At the harmonic transition-state theory on RPBE//rev-vdW-DF2 level, the step HCOOH* → HCO* + OH* on the (111) surface of iridium precovered with 1.2 (EtCp) per nm² (slab area 1.61 × 10⁻¹⁴ cm² per cell) (remark: the reactant is unbound in this method, so this means little) shows a log10 of the forward rate constant in s⁻¹ at 200 °C of 6.2, a log10 of the forward rate constant in s⁻¹ at 300 °C of 7.1 and a log10 of the forward rate constant in s⁻¹ at 400 °C of 7.8.

At the harmonic transition-state theory on RPBE//rev-vdW-DF2 level, the Al(C₂H₅)₃* → Al(C₂H₅)₂* + C₂H₅* step on Al-terminated Al₃Ti(110) already holding 2.9 N(CH₃)₂* per nm² (slab area 1.4 × 10⁻¹⁴ cm² per cell) (remark: it may split as it lands; may be too fast, as any rise to the separated fragments isn't counted; the reactant is unbound in this method, so this means little) shows a log10 of the forward rate constant in s⁻¹ at 200 °C of 3.2, a log10 of the forward rate constant in s⁻¹ at 300 °C of 4.6 and a log10 of the forward rate constant in s⁻¹ at 400 °C of 5.5.

According to harmonic transition-state theory on RPBE//rev-vdW-DF2, the reaction Ir(C2H4)2(Cp)* → Ir(cyclo[CCHCHCHCH])(C2H4)2* + H* on Si-terminated IrSi(011) (axes b < a < c) (remark: the barrier may be far too high, as the path may not begin at the reactant's lowest pose; the reactant is unbound in this method, so this means little) has a log10 of the forward rate constant in s⁻¹ at 200 °C of 5.0, a log10 of the forward rate constant in s⁻¹ at 300 °C of 6.5 and a log10 of the forward rate constant in s⁻¹ at 400 °C of 7.7.

According to harmonic transition-state theory on RPBE//rev-vdW-DF2, AlH₃(N(CH₃)₃)* → AlH₃* + N(CH₃)₃* on Ru(0001) precovered with 11.8 F per nm² (slab area 1.02 × 10⁻¹⁴ cm² per cell) (remark: an adsorbed state may be short-lived; it may split as it lands; only an estimate, as no saddle converged; may be too fast, as any rise to the separated fragments isn't counted) has a log10 of the forward rate constant in s⁻¹ at 200 °C of -6.8, a log10 of the forward rate constant in s⁻¹ at 300 °C of -3.1 and a log10 of the forward rate constant in s⁻¹ at 400 °C of -0.5.

At the harmonic transition-state theory on RPBE//rev-vdW-DF2 level, the reaction MoH2Cp2* + H* → MoH2(Cp)* + CpH* on Mo/Si-terminated tetragonal MoSi2(110) (remark: only an estimate, as no saddle converged) shows a lg(kf/s⁻¹) at 200 °C, site-normalised, unit coverages of 3.4, a lg(kf/s⁻¹) at 300 °C, site-normalised, unit coverages of 5.0, a lg(kf/s⁻¹) at 400 °C, site-normalised, unit coverages of 6.1 and a log10 of the backward rate constant in site⁻¹ s⁻¹ at 300 °C and unit coverages of 2.4.

At the harmonic transition-state theory on RPBE//rev-vdW-DF2 level, the reaction AlCpI2* → AlI2* + (Cp)* on Al/Cu-terminated θ-CuAl2(101) shows a log10 of the forward rate constant in s⁻¹ at 200 °C of 7.6, a log10 of the forward rate constant in s⁻¹ at 300 °C of 8.4, a log10 of the forward rate constant in s⁻¹ at 400 °C of 9.0, a log10 of the backward rate constant in site⁻¹ s⁻¹ at 300 °C and unit coverages of 10.0 and a log₁₀ of the surface reaction probability per collision from the gas phase at 300 °C of -4.1.

According to harmonic transition-state theory on rev-vdW-DF2, the formation of Al(CH₃)₂* and Cl* from Al(CH₃)₂Cl* on the Al/Sc-terminated Al₃Sc(111) slab with Al preadsorbed at an areal density of 16.4 nm⁻² (slab area 1.16 × 10⁻¹⁴ cm² per cell) (remark: this method missed its lab check on clean surfaces' barriers; the surface itself rearranges; an adsorbed state may be short-lived; may be too fast, as any rise to the separated fragments isn't counted) has a log10 of the forward rate constant in s⁻¹ at 200 °C of 9.4, a log10 of the forward rate constant in s⁻¹ at 300 °C of 10.0 and a log10 of the forward rate constant in s⁻¹ at 400 °C of 10.4.

According to harmonic transition-state theory on optB88-vdW//rev-vdW-DF2, MoF₆(ads) → MoF₅(ads) + F(ads) on Si-terminated Mo₃Si(110) at an F precoverage of 14.8 nm⁻² (slab area 1.35 × 10⁻¹⁴ cm² per cell) (remark: the same calculation in rev-vdW-DF2 missed its lab check on clean surfaces' barriers; the surface itself rearranges; the layer has a lower arrangement that the search missed; the saddle has no imaginary mode on a rigid slab; the layer rearranges into a higher form than its reference, and a lower one may exist; may include a further rebuilding of the surface) has a log10 of the forward rate constant in s⁻¹ at 200 °C of 7.1, a log10 of the forward rate constant in s⁻¹ at 300 °C of 8.0 and a log10 of the forward rate constant in s⁻¹ at 400 °C of 8.7.

According to harmonic transition-state theory on r²SCAN+rVV10//rev-vdW-DF2, the reaction NiCp2* → Ni(Cp)* + (Cp)* on Ni/Si-terminated NiSi(111) precovered with 2.6 H per nm² (1.54 nm² cell) (remark: the same calculation in rev-vdW-DF2 missed its lab check on clean surfaces' barriers; DFT didn't follow the whole path; may be too fast, as any rise to the separated fragments isn't counted) has a log10 of the forward rate constant in s⁻¹ at 200 °C of -1.3, a log10 of the forward rate constant in s⁻¹ at 300 °C of 1.3 and a log10 of the forward rate constant in s⁻¹ at 400 °C of 3.2.

At the harmonic transition-state theory on rev-vdW-DF2 level, the dissociation of adsorbed SiOCH(CH₃)₂ into adsorbed CH₃CH(CH₃)O and adsorbed Si on the Si/Ti-terminated (0001) surface of Ti₅Si₃ (remark: this method missed its lab check on barriers; the program warned about an electronic state) shows a log10 of the forward rate constant in s⁻¹ at 200 °C of 9.5, a log10 of the forward rate constant in s⁻¹ at 300 °C of 10.1, a log10 of the forward rate constant in s⁻¹ at 400 °C of 10.5 and a log10 of the backward rate constant in site⁻¹ s⁻¹ at 300 °C and unit coverages of -1.0.

According to harmonic transition-state theory on rev-vdW-DF2, the reaction Co(CH₂CHCH₂)(CO)₃* → Co(CH₂CHCH₂)(CO)₂* + CO* on Co/Si-terminated CoSi(100) precovered with 6.4 Cl per nm² (slab area 1.56 × 10⁻¹⁴ cm² per cell) (remark: this method missed its lab check on clean surfaces' barriers; the surface itself rearranges; the layer rearranges into a higher form than its reference, and a lower one may exist; the barrier may be too high, as the path starts above the reactants' lowest state; the saddle has no imaginary mode on a rigid slab; may be too fast, as any rise to the separated fragments isn't counted) has a log10 of the forward rate constant in s⁻¹ at 200 °C of 2.0, a log10 of the forward rate constant in s⁻¹ at 300 °C of 4.0 and a log10 of the forward rate constant in s⁻¹ at 400 °C of 5.4.

According to harmonic transition-state theory on RPBE//rev-vdW-DF2, the reaction Rh(cod)(Cp)* → Rh(cyclo[CH2CH2CHCHCH2CHCHCH])(Cp)* + H* on Rh(211) precovered with 7.9 NH per nm² (1.78 nm² cell, cod: 1,5-cyclooctadiene) (remark: may be too fast, as any rise to the separated fragments isn't counted; the reactant is unbound in this method, so this means little) has a log10 of the forward rate constant in s⁻¹ at 200 °C of -3.0, a log10 of the forward rate constant in s⁻¹ at 300 °C of -0.2 and a log10 of the forward rate constant in s⁻¹ at 400 °C of 1.7.

At the harmonic transition-state theory on RPBE//rev-vdW-DF2 level, H abstraction from CH₃OH* by Me-amd* yielding CH₃O* and HMe-amd* on the (0001) surface of cobalt (HMe-amd: N,N'-dimethylacetamidine, Me-amd: N,N'-dimethylacetamidinate) shows a lg(kf/s⁻¹) at 200 °C, site-normalised, unit coverages of 9.1, a lg(kf/s⁻¹) at 300 °C, site-normalised, unit coverages of 9.6, a lg(kf/s⁻¹) at 400 °C, site-normalised, unit coverages of 9.9 and a log10 of the backward rate constant in site⁻¹ s⁻¹ at 300 °C and unit coverages of 11.9.

At the harmonic transition-state theory on rev-vdW-DF2 level, the reaction SiClOCH(CH3)2* → SiOCH(CH3)2* + Cl* on Si/Ti-terminated C54-TiSi2(131) (axes a < b < c) (remark: this method missed its lab check on barriers; no saddle, and the path may rise further) shows a log10 of the forward rate constant in s⁻¹ at 200 °C of 12.2, a log10 of the forward rate constant in s⁻¹ at 300 °C of 12.3, a log10 of the forward rate constant in s⁻¹ at 400 °C of 12.3 and a log10 of the backward rate constant in site⁻¹ s⁻¹ at 300 °C and unit coverages of 7.0.

According to harmonic transition-state theory on RPBE//rev-vdW-DF2, the reaction H2* → 2 H* on Ni-terminated δ-Ni2Si(100) (axes b < a < c) precovered with 13.4 Si per nm² (1.05 nm² cell) has a log10 of the forward rate constant in s⁻¹ at 200 °C of 2.3, a log10 of the forward rate constant in s⁻¹ at 300 °C of 3.6, a log10 of the forward rate constant in s⁻¹ at 400 °C of 4.5 and a log₁₀ of the surface reaction probability per collision from the gas phase at 300 °C of -8.9.

At the harmonic transition-state theory on rev-vdW-DF2 level, the surface step AlH(CH₃)Cl* → AlHCl* + CH₃* on aluminum/copper-terminated η2-CuAl(001), cell axes b < c < a (remark: this method missed its lab check on barriers) shows a log10 of the forward rate constant in s⁻¹ at 200 °C of 5.0, a log10 of the forward rate constant in s⁻¹ at 300 °C of 6.3, a log10 of the forward rate constant in s⁻¹ at 400 °C of 7.3, a log10 of the backward rate constant in site⁻¹ s⁻¹ at 300 °C and unit coverages of 7.2 and a log₁₀ of the surface reaction probability per collision from the gas phase at 300 °C of 0.0.

At the harmonic transition-state theory on RPBE//rev-vdW-DF2 level, the reaction Al(C2H5)3Cl* + ZrCp2Cl* → Zr(C2H5)Cp2Cl* + Al(C2H5)2Cl* on Al-terminated D023-ZrAl3(110) (remark: the path's real top is probably higher; only an estimate, as no saddle converged) shows a lg(kf/s⁻¹) at 200 °C, site-normalised, unit coverages of 1.7, a lg(kf/s⁻¹) at 300 °C, site-normalised, unit coverages of 3.6, a lg(kf/s⁻¹) at 400 °C, site-normalised, unit coverages of 5.0 and a log10 of the backward rate constant in site⁻¹ s⁻¹ at 300 °C and unit coverages of 5.0.

According to harmonic transition-state theory on r²SCAN+rVV10//rev-vdW-DF2, the reaction Co(CH3CH(CH3)NC(CH2)NCH(CH3)CH3)(iPr-amd)* → Co(iPr-amd)* + CH3CH(CH3)NC(CH2)NCH(CH3)CH3* on Co/Si-terminated CoSi2(110) (iPr-amd: N,N'-diisopropylacetamidinate) (remark: the same calculation in rev-vdW-DF2 missed its lab check on barriers; no saddle was found on the path) has a log10 of the forward rate constant in s⁻¹ at 200 °C of 13.0, a log10 of the forward rate constant in s⁻¹ at 300 °C of 13.1, a log10 of the forward rate constant in s⁻¹ at 400 °C of 13.1 and a log10 of the backward rate constant in site⁻¹ s⁻¹ at 300 °C and unit coverages of -12.1.

According to harmonic transition-state theory on RPBE//rev-vdW-DF2, splitting of Ir(C₂H₄)* into Ir* and C₂H₄* on Al/Ir-terminated IrAl(110) precovered by 5.9 AlCl per square nanometre (slab area 1.02 × 10⁻¹⁴ cm² per cell) (remark: the layer rearranges into a higher form than its reference, and a lower one may exist; only an estimate, as no saddle converged) has a log10 of the forward rate constant in s⁻¹ at 200 °C of -11.7, a log10 of the forward rate constant in s⁻¹ at 300 °C of -7.5 and a log10 of the forward rate constant in s⁻¹ at 400 °C of -4.6.

According to harmonic transition-state theory on rev-vdW-DF2, the reaction MoI4* + SiI3* → MoI3* + SiI4* on Si-terminated Mo5Si3(110) (remark: this method missed its lab check on barriers; close to its periodic image, so may depend on the cell's size; the saddle is only one stage's, and another may be higher; a much lower path may exist; DFT didn't follow the whole path) has a lg(kf/s⁻¹) at 200 °C, site-normalised, unit coverages of -10.7, a lg(kf/s⁻¹) at 300 °C, site-normalised, unit coverages of -6.5 and a lg(kf/s⁻¹) at 400 °C, site-normalised, unit coverages of -3.6.

According to harmonic transition-state theory on optB88-vdW//rev-vdW-DF2, the reaction Ru(acac)2(CO)2* → Ru(CH3C(O)CC(CH3)O)(acac)(CO)2* + H* on Al-terminated RuAl(100) (acac: acetylacetonate) (remark: the same calculation in rev-vdW-DF2 missed its lab check on barriers; the barrier may be far too high, as the path may not begin at the reactant's lowest pose) has a log10 of the forward rate constant in s⁻¹ at 200 °C of -2.5, a log10 of the forward rate constant in s⁻¹ at 300 °C of 0.0 and a log10 of the forward rate constant in s⁻¹ at 400 °C of 1.8.

At the harmonic transition-state theory on rev-vdW-DF2 level, the reaction Al(EtCp)Cl2* → Al(EtCp)Cl* + Cl* on Al/Co-terminated CoAl(110) (remark: this method missed its lab check on barriers; an adsorbate's ring lies on the surface, and has nearly left its metal) shows a log10 of the forward rate constant in s⁻¹ at 200 °C of 11.8, a log10 of the forward rate constant in s⁻¹ at 300 °C of 11.9, a log10 of the forward rate constant in s⁻¹ at 400 °C of 12.0 and a log10 of the backward rate constant in site⁻¹ s⁻¹ at 300 °C and unit coverages of 10.2.

According to harmonic transition-state theory on r²SCAN+rVV10//rev-vdW-DF2, the reaction Ni(CH2CHCH2)(Cp)* → Ni(Cp)* + CH2CHCH2* on Si-terminated NiSi2(111) precovered with 2.6 N(CH3)2 per nm² (slab area 1.15 × 10⁻¹⁴ cm² per cell) (remark: the same calculation in rev-vdW-DF2 missed its lab check on clean surfaces' barriers; may be too fast, as any rise to the separated fragments isn't counted) has a log10 of the forward rate constant in s⁻¹ at 200 °C of 9.1, a log10 of the forward rate constant in s⁻¹ at 300 °C of 9.9, a log10 of the forward rate constant in s⁻¹ at 400 °C of 10.5 and a log₁₀ of the reaction probability per gas-surface collision at 300 °C, without blocking by the layer of 0.0.

At the harmonic transition-state theory on RPBE//rev-vdW-DF2 level, the reaction Hf(CH3O)(MeCp)2(NH)* + H* → Hf(MeCp)2(NH)* + CH3OH* on Hf/N-terminated HfN(100) (remark: a much lower path may exist; only an estimate, as no saddle converged) shows a lg(kf/s⁻¹) at 200 °C, site-normalised, unit coverages of -8.4, a lg(kf/s⁻¹) at 300 °C, site-normalised, unit coverages of -4.5 and a lg(kf/s⁻¹) at 400 °C, site-normalised, unit coverages of -1.8.